First-principles data

compound  symmetry  case  method  remark  result
hydrogen atom adsorbed on Al/Ni-terminated NiAl (110) at an Al(CH3) precoverage of 5.3 per nm²  -  surface cell area 0.94 nm²  rev-vdW-DF2  -  d_min(H–Ni), adsorbate H to surface Ni 1.66 Å
F-terminated Si(100)-(2×1) (one F per dimer atom)  -  surface Si atom (bonded to 3 Si, and to N of the adsorbate; 1.4 Å below the adsorbate-free surface's top heavy atom) beside reacted ZrCp(NMe2)3 (split into C9H17FN2Zr (with F from the slab, on F) and C2H6N (on Si)), adsorption density 0.85 nm⁻²  PBEsol ΔSCF on r2SCAN+rVV10 geometries  its lab check passed, but had no case like this; other products may be lower; less sure, as electrons probably drifted into a level that the hole pulls down  Si 2p3/2 core-level binding energy (CLBE, from the surface's pre-adsorption vacuum level, aligned to one measured peak) 106.06 eV; binding energy offset of the silicon 2p3/2 photoemission peak from the substrate's own peak 0.43 eV
reaction SiH3Cl* → SiH2Cl* + H* on Si-terminated IrSi(011) (axes b < a < c) precovered with 2.5 CH2CHCH2 per nm²  -  surface cell area 1.57 nm²  harmonic transition-state theory on RPBE//rev-vdW-DF2  the layer rearranges into a higher form than its reference, and a lower one may exist; DFT didn't follow the whole path; the reactant is unbound in this method, so this means little  lg(k_fwd/s⁻¹) at 200 °C 0.9; lg(k_fwd/s⁻¹) at 300 °C 2.7; lg(k_fwd/s⁻¹) at 400 °C 4.0
gaseous Cr(C6H6)  -  name: (benzene)chromium  binary-encounter-Bethe (BEB) theory on Hartree-Fock orbitals with an ωB97M-V threshold  not checked against measurements  total ionization cross section at an incident electron energy of 50 eV 16.1 Å²; total ionization cross section at an incident electron energy of 70 eV 16.8 Å²; total ionization cross section at an incident electron energy of 100 eV 16.3 Å²; total ionization cross section at an incident electron energy of 200 eV 13.1 Å²; total ionization cross section at an incident electron energy of 500 eV 7.88 Å²; total ionization cross section at an incident electron energy of 1000 eV 4.84 Å²
hydroxylated β-Ga2O3(010) at a terminal OH coverage of 5.8 nm⁻² and a bridging OH coverage of 5.8 nm⁻²  -  C atom (in C2F3O2; bonded to 2 O and C) of the adsorbed product of the step OH* + CF3COOH → O2CCF3* + H2O, adsorption density 0.73 nm⁻²  HSE06 ΔSCF on r2SCAN+rVV10 geometries  not checked against measurements; the product may have lower forms; less sure, as electrons probably drifted into a level that the hole pulls down  C 1s core-electron binding energy shift (ΔCEBE) relative to C bound to 2 O and C in an isolated CF3COOH molecule -2.09 eV
theta-Al2O3  C2/m  interstitial H next to interstitial H, charge +1, spin 1/2, about C1 symmetry, nucleus: O with 4 Al at 1.82 to 2.00 Å, 2.25 Å from the atom with the most spin  HSE06  this charge is never the stable one  smallest-magnitude principal value of the ¹⁷O hyperfine tensor -17.6 MHz; intermediate-magnitude principal value of the ¹⁷O hyperfine tensor -17.7 MHz; principal component of A(¹⁷O) with the largest absolute value -33.2 MHz; A_iso^core(¹⁷O) 3.59 MHz
cubic Y2O3  -  Ca substitutional on Y complexed with a Hf substitutional on Y, charge +1, spin 1/2, on the Y site with 6 O at a mean 2.28 Å and the Y site with 6 O at a mean 2.28 Å, about C1 symmetry, nucleus: O with 4 Y at 2.26 to 2.35 Å, 2.83 Å from the atom with the most spin  DD-PBE0 on HSE06 geometries  -  ¹⁷O hyperfine coupling (A_xx + A_yy + A_zz)/3 -8.68 MHz; electron–nuclear dipolar coupling constant T for ¹⁷O (A∥ = A_iso + 2T) -11.1 MHz; ¹⁷O nuclear quadrupole coupling e²Qq/h -1.62 MHz; atomic spin population (Voronoi partitioning) 0.064 electrons
clean Al(111)  -  F atom (bonded to Mo; F-Mo 1.86 Å; one of 2 alike) of intact adsorbed MoF6, adsorption density 0.91 nm⁻²  PBEsol ΔSCF on r2SCAN+rVV10 geometries  not checked against measurements; at best metastable, as a reacted form is lower; a charge-transfer final state, so the main line may lie higher  BE(F 1s) + Φ(adsorbate-free surface) − BE(F 1s, F bonded to Mo in MoF6 gas) -5.17 eV
aqueous [FeCl2(OH)(H2O)2]⁻  -  trigonal bipyramidal, quintet  ωB97M-V/SMD//B3LYP-D4 with no outer waters  -  Wiberg index W_Fe–Cl 0.28; bond order between iron and coordinated OH⁻ from Wiberg analysis 0.38; iron–water Wiberg bond order (WBO) 0.12
amorphous In-Ga-Zn oxide (In:Ga:Zn = 3:1:2)  -  O atom (neighbours Ga at 1.88 Å (which has 3 O), Ga at 1.90 Å (4 O), Ga at 1.95 Å (4 O); 2.96 Å from the defect) at an O vacancy with one H 2.2 Å away (charge 0; as H on metal; the missing O was bonded to 2 In and 1 Ga; the metals nearest to the vacant site are Ga at 1.7 Å, In at 2.0 Å, In at 2.4 Å, Ga at 3.4 Å and Zn at 3.5 Å)  HSE06 on r2SCAN geometries  a learned potential made the glass; this form is never the stable one in HSE06  spin-up minus spin-down s-electron count in the atomic PAW sphere 0.005 electrons; p-orbital spin population in the atom's PAW sphere 0.039 electrons
wurtzite ZnO with 8.33% Ca on the cation sublattice  -  biaxially strained (+1%) (0001) film, single Zn44Ca4O48 SQS, coherent polarization reversal through the layered hexagonal phase  r2SCAN  the same calculation in r2SCAN+rVV10 missed its lab check; real films switch at far lower fields  intrinsic coercive field from the maximum slope of the switching path, forward 21.4 MV/cm; E_c (intrinsic, max. path slope, backward) 21.4 MV/cm
monoclinic ZrO2  P21/c, #14  Se substitutional on O, O site type: 3 × Zr at mean 2.09 Å, spin polarization 0 μB at q = +4 and 1 μB at q = +3, metastable minimum used for q = +4  r2SCAN  it has rearranged away from the named sites; one charge is never the lowest (negative U); the host also self-traps holes; such energies were too low in their lab check  vertical photoionization energy for hole emission from charge state +4 2.75 eV
boundary diffusion of F in hcp Ru along the (10-12)[1-210] symmetric tilt boundary  -  -  PBEsol  the same calculation in r2SCAN missed its lab check  energy of substitutional F above the most favourable F configuration there 0.00 eV; relative stability of the F_Ru–V_Ru pair (energy above the most stable F state there) 0.61 eV; energy of F in the interstitial position above its ground-state configuration there 0.43 eV
hydroxylated (001) surface of anatase TiO2 with 4.7 terminal OH groups per nm²  -  C atom (bonded to H, C and N; one of 2 alike) of intact adsorbed 1,3-dimethylimidazol-2-ylidene, adsorption density 0.78 nm⁻²  PBEsol ΔSCF on r2SCAN+rVV10 geometries  not checked against measurements; the real surface's full reconstruction is left out; at best metastable, as a reacted form is lower  core-level C 1s binding-energy shift (relative to C bonded to H, C and N in gaseous IMe) 0.43 eV
amorphous SiO2 on an amorphous InGaZnO4 substrate  -  Ga atom (bonded to 4 O at 1.80 to 1.88 Å; bonded to the added O; 2.9 Å into the amorphous InGaZnO4 from the interface) at interstitial O (charge 0; 1.7 Å into the amorphous InGaZnO4 from the interface) in a stack  HSE06 ΔSCF  atoms' shifts narrowly missed their lab check; one small model of the interface  Ga 2p core-level shift relative to the same atom in the defect-free structure -0.04 eV
amorphous indium gallium oxide with an atomic In:Ga ratio of 1:2  -  Ga atom (with a share of the trapped electrons; neighbours O at 1.83, 1.84 and 1.92 Å; nearest metal In at 2.54 Å; 3.7 Å from the defect) at interstitial H (charge -1; as a hydroxyl; nearest metals Ga at 2.4 Å, Ga at 2.4 Å, Ga at 2.5 Å, In at 2.6 Å and Ga at 3.1 Å)  r2SCAN  such values missed their lab check; a learned potential made the glass; metals trap two of the electrons, and in HSE06 such forms are almost never as stable as charge +1; includes a lasting rearrangement of the glass  ⁷¹Ga quadrupolar coupling constant C_Q -12.9 MHz; quadrupolar asymmetry parameter η_Q 0.85
alpha-quartz SiO2  P3221, #154  Al substitutional on Si complexed with an Al substitutional on Si, lowest-energy configuration for each charge state  HSEsol  the supercell may bias an open shell's anisotropy; not checked against measurements  dE_f/dε_∥ ((001) biaxial strain, tension positive, charge state -1, E_F = E_VBM) -86 meV/%; lowest slope of formation energy vs. tensile strain among defect orientations, uniaxial stress along [100], charge -1, Fermi level at the valence band maximum -51 meV/%; max. dE_f/dε over orientations (uniaxial stress ∥ [100], tensile ε > 0, q = -1, E_F = E_VBM) -30 meV/%
hexagonal La2O3  -  Hf substitutional on La complexed with H at an interstitial site, lowest-energy configuration for each charge state  DD-r2SCAN  not checked against measurements  lowest diagonal component of the elastic dipole tensor in its principal axes, for charge state +2 and a Fermi level at the valence band edge (positive if it swells the crystal) -4.7 eV; intermediate principal double-force moment of the defect (elastic dipole, positive = expansive), charge +2, Fermi level at the top of the valence band -0.5 eV; largest principal value of the elastic dipole tensor in charge state +2 with the Fermi level at the VBM (positive for lattice expansion) 4.8 eV
a-In–Ga–Zn–O with cation ratio In:Ga:Zn = 1:4:1  -  O atom (bonded to 3 In; 2.89 Å from the defect) at interstitial H (charge -1; as H on metal; nearest metals Ga at 1.7 Å, Zn at 1.9 Å, Zn at 2.6 Å, Ga at 3.1 Å and Ga at 3.3 Å)  r2SCAN  such values missed their lab check; a learned potential made the glass; usually not the lowest form at this charge  ¹⁷O quadrupole coupling constant (C_Q) 3.99 MHz; quadrupolar asymmetry parameter η_Q 0.80
a-In–Ga–Zn–O with cation ratio In:Ga:Zn = 2:1:3  -  Zn atom (bonded to 4 O; 3.97 Å from the defect) at an O vacancy holding one H (charge -1; as H on metal; the missing O was bonded to 3 In and 1 Zn; nearest metals In at 2.0 Å, Zn at 2.4 Å, In at 2.4 Å, In at 2.5 Å and Zn at 2.9 Å)  HSE06 on r2SCAN geometries  such values missed their lab check; a learned potential made the glass; metals trap two of the electrons, and in HSE06 such forms are almost never as stable as charge +1; includes a lasting rearrangement of the glass  ⁶⁷Zn NQCC (C_Q) 30.7 MHz
heavily Zn-doped InAlP2 (P-4m2) with 3.12% substitution on the Al sublattice (3.4×10²⁰ cm⁻³)  -  chemically ordered alloy, periodic neutral impurities, r2SCAN lattice of the undoped host, spin-orbit coupling neglected  r2SCAN  the same calculation in HSE06 missed its lab check  plasma effective mass of holes (undoped host, rigid bands, same carrier density) 0.589 m_0; unscreened ħω_p (undoped host, rigid bands, same hole concentration) 0.893 eV
AlN (aluminum nitride)  -  Hf substitutional on Al complexed with a Si substitutional on Al, lowest-energy configuration for each charge state  DD-r2SCAN  not checked against measurements  lowest diagonal component of the elastic dipole tensor in its principal axes, for charge state +1 and a Fermi level at the valence band edge (positive if it swells the crystal) 3.4 eV; intermediate principal double-force moment of the defect (elastic dipole, positive = expansive), charge +1, Fermi level at the top of the valence band 8.4 eV; largest principal value of the elastic dipole tensor in charge state +1 with the Fermi level at the VBM (positive for lattice expansion) 10.5 eV
amorphous InGaZnO4 with a low mass density of 5.53 g cm⁻³  -  O atom (neighbours Ga at 1.91 Å (which has 4 O), Zn at 1.92 Å (2 O), Zn at 2.12 Å (4 O), In at 2.27 Å (6 O); 3.37 Å from the defect) at an O vacancy holding one H (charge 0; as H on metal; the missing O was bonded to 1 In and 2 Zn; nearest metals Zn at 1.5 Å, Zn at 2.2 Å, In at 2.3 Å, Ga at 3.0 Å and Zn at 3.4 Å)  r2SCAN  not checked against measurements; a learned potential made the glass; it may ionize in a larger cell; this form is never the stable one in HSE06  A_iso(¹⁷O) -54.9 MHz; ¹⁷O hyperfine principal value (smallest in magnitude) -48.3 MHz; intermediate-magnitude principal value of the ¹⁷O hyperfine tensor -48.7 MHz; principal value of A(¹⁷O) with the largest magnitude -67.5 MHz
orthorhombic Li-Ir compound LiIr3  Imm2, #44  -  PBEsol  not checked against measurements  square of the intraband plasma energy along the a axis 56.6 eV²; (ħω_p,b)² 21.8 eV²; cc component of the squared intraband plasma frequency, (ħω_p,cc)² 31.0 eV²